Crystal  Space group  Case  Method  Remark  Result
A15 Mo$_3$Pt  Pm-3n  under biaxial strain of +2% in the (001) plane, other dimensions fixed  DFT (PBEsol)  -  density of electronic states g(E) within roughly 0.2 eV on either side of the Fermi level 1.092 states/eV per atom; E(ε) − E(0) 23.87 meV/atom; direction-averaged in-plane stress σ$_{ip}$ (positive for tension) 12.19 GPa
Nb2MoIr3Co6  Pmmm  +2.4% biaxial strain in the (001) plane, other dimensions held  DFT (r2SCAN)  -  net magnetic moment μ 0.4 Bohr magnetons per atom
Cl3 Na1  R-3m  uniaxial strain ε = -0.5% along [1-100]  hybrid DFT (HSE06)  doubtful  hole conductivity effective mass (directional harmonic mean) 2.283 mₑ
Ba1 Cu2 Se4  I4$_1$/a  -  DFT (r2SCAN)  -  D$_{calc}$ 5.179 g cm⁻³; mean nearest-neighbour (NN) spacing 2.481 Å; a-axis length 8.139 Å; cell length c 11.24 Å; average Se-site bond length (2 nearest neighbors) 2.391 Å
C2 N2  Pbca  -  HSE06+D3  -  calculated E$_g$ 6.3 eV
Nb5 Ni1 Rh1 V1  Pmm2  -  hybrid DFT (HSE06)  -  formation enthalpy -0.2 eV per atom
ordered SnS$_{0.4}$Se$_{0.4}$Te$_{0.2}$  R3m  external pressure of 0.5 GPa  DFT (PBEsol)  -  (V − V$_0$)/V$_0$ -0.867 %
Ni4 Sc3 Zn2  C2/m  -  DFT (r2SCAN)  -  density of electronic states g(E) within roughly 0.2 eV on either side of the Fermi level 0.536 states/eV per atom